First-principles data

formula, space group, case, functional, remark, result
zircon VScO4(100), -, on: anion, r2SCAN+U, -, E_ads(H) on an anion -0.12 eV
TiMn3CaSr3O12, Pma2, -, HSE06, -, density ρ 5.38 g/cm3; decomposition energy (negative if stable) 42 meV atom⁻¹
tetragonal SiS2, I-42d, Al on Si's site, "the study of a defect (r2SCAN, against HSE06's band edges, with one trapped carrier's self-interaction removed)", -, "formation energy of the defect with the Fermi level at mid-gap, under growth conditions that favour it -0.02 eV"
TaTiGaO6, P42nm, start: r²SCAN, GW (G₀W₀@r2SCAN), -, computed bandgap 3.79 eV
CuBS2, I-42d, -, r²SCAN, -, magnetization M 0.00 μB per atom
In4Se5S, C2/m, -, HSE06, -, computed direct band gap 0.52 eV
V2Mo2O11, P21/m, -, r2SCAN+U, -, average volume per atom 13.2 Å³ per atom
NiC2O4, P21/c, -, HSE06, -, computed bandgap 5.17 eV
Ga3CuCa4, Pmm2, -, r2SCANh, -, average volume per atom 25.7 Å³ per atom
Ti2FeRu4RhB2, P2/m, (101) surface, r²SCAN, -, γ_surf 2.64 J m⁻²
Pt4OsTh5, I4/m, -, r2SCAN+rVV10, 73% if the elements aren't told apart, Wulff area fraction of the main facet family 46 %
Nb2Hf2C3, C2/m, -, the RPA on formation and cohesion (on r2SCAN's orbitals), -, random-phase-approximation (RPA) formation energy -0.83 eV atom⁻¹; RPA atomization energy per atom 7.68 eV atom⁻¹
AlAgMg2(010), Cmcm, slab: large, r²SCAN, -, F adsorption energy (r2SCAN) -2.049 eV
TaTi2C2, C2/c, dilute Mn impurity, r²SCAN, -, solution enthalpy ΔH_sol of manganese 1.14 eV; Mn dissolution enthalpy under solute-saturated conditions 1.22 eV; Mn solute misfit volume ΔV -3.8 Å^3
Ag5GeO4, P21/c, -, "the study of doping limits (r2SCAN, against HSE06's band edges)", -, n-type doping limit below the conduction band minimum 0.02 eV
PtNiSi2(11-1), P21/m, -, r²SCAN, -, H adsorption energy (r2SCAN) -0.627 eV; DFT-r2SCAN CO adsorption energy -1.83 eV; atomic hydrogen adsorption energy minus CO adsorption energy from the r²SCAN meta-GGA 1.21 eV